Calculated properties

When a Pt substitutional on Al in luzonite Ga3AlAs4 (an ordered alloy) is calculated with G₀W₀@r2SCAN + r2SCAN relaxation energies (remark: spin-orbit coupling matters here, and is left out; less sure for a partly filled d or f shell; a lower state may be missing; not converged with the cell's size; not checked against measurements), the (0/+1) charge transition level above the VBM is 0.49 eV, the (−1/0) charge transition level above the VBM is 0.88 eV and the (−2/−1) charge transition level above the VBM is 1.45 eV.
We ran r2SCAN on a pair made of a Be substitutional on Ga and a Sn substitutional on Ga in monoclinic gallium sesquioxide (in its lowest form at each charge) (remark: not checked against measurements) and found that its (0/+1) charge transition level above the VBM is 0.04 eV, its pressure coefficient of ε(+1/0) − E_V is -3 meV/GPa and its ∂(E_CBM − ε(+1/0))/∂P is 48 meV/GPa.
We ran HISS on a La substitutional on Hf in hafnium zirconate (space group Pc, No. 7) (net spin 3 μB at charge +2 and 2 μB at charge +1) (remark: the same atoms are lower as another defect; the spin is unsure; the host itself traps this carrier about as well; this method missed its lab check) and found that its (+1/+2) charge transition level above the VBM is 0.92 eV and its (+1/+2) charge transition level below the CBM is 5.57 eV.
We ran HISS on Ge on Si's site next to interstitial Cu in diamond cubic Si (space group Fd-3m) (net spin 0 μB at charge +1 and 1 μB at charge 0) (remark: depends on the cell's size; this method missed its lab check) and found that its (0/+1) charge transition level above the VBM is 1.34 eV and its (0/+1) charge transition level below the CBM is 0.08 eV.
We ran r2SCAN on a vanadium substitutional on Al in rhombohedral lanthanum aluminium oxide (space group R-3c, No. 167) (net spin 1 μB at charge +1 and 2 μB at charge 0) (remark: this method missed its lab check) and found that its (0/+1) charge transition level above the VBM is 2.27 eV and its (0/+1) charge transition level below the CBM is 2.12 eV.
When an extra Ir atom in amorphous Y2Si2O7 (mean over cells' lowest sites) is calculated with r2SCAN+rVV10 on r2SCAN geometries (remark: not checked against measurements; a learned potential made the glass), the (+2/+3) charge transition level above the VBM is 1.55 eV, the (+1/+2) charge transition level above the VBM is 1.81 eV and the (−1/+1) charge transition level above the VBM is 2.98 eV.
When interstitial Rh in borosilicate glass at 4 B : 15 Si (mean over cells' lowest sites) is calculated with DD-PBE0 on r2SCAN geometries (remark: not checked against measurements; the glass is a bond-switching model), the (+2/+3) charge transition level above the VBM is 0.49 eV, the (+1/+2) charge transition level above the VBM is 2.99 eV, the (0/+1) charge transition level above the VBM is 6.71 eV and the (−1/0) charge transition level above the VBM is 7.70 eV.
When the N interstitial in hexagonal lanthanum sesquioxide is calculated with HSE06 (remark: a lower state may be missing; r2SCAN misplaces the host's 4f levels; a charge may not be stable; the host's gap may be too narrow; this method missed its lab check), the (0/+1) charge transition level above the VBM is 2.27 eV and the (0/+1) charge transition level below the CBM is 2.97 eV.
When a pair made of a Hf substitutional on Al and a Hf substitutional on Al in w-aluminium nitride (in its lowest form at each charge) is calculated with HSE06 (remark: the spin is unsure; not checked against measurements), the (0/+1) charge transition level above the VBM is 4.39 eV, the pressure coefficient of ε(+1/0) − E_V is 3 meV/GPa and the ∂(E_CBM − ε(+1/0))/∂P is 41 meV/GPa.
We ran HISS on an O-site vacancy in rutile tin(IV) oxide (net spin 0 μB at charge +2 and 1 μB at charge +1) (remark: this method missed its lab check) and found that its (+1/+2) charge transition level above the VBM is 3.23 eV and its (+1/+2) charge transition level below the CBM is 0.82 eV.
We ran PBEsol on r2SCAN geometries on an extra Ag atom in organosilicate glass (SiCOH) with CH2 as a quarter of its bridges (mean over cells' lowest sites) (remark: not checked against measurements; the glass is a bond-switching model) and found that its (−1/+1) charge transition level above the VBM is 2.88 eV.
When a F substitutional on O in disilicon dinitride oxide (space group Cmc21, No. 36) (net spin 1 μB at charge 0 and 0 μB at charge -1, in a metastable form at charge -1) is calculated with DD-r2SCAN (remark: one charge is never the lowest (negative U)), the (−1/0) charge transition level above the VBM is 5.60 eV and the (−1/0) charge transition level below the CBM is 2.44 eV.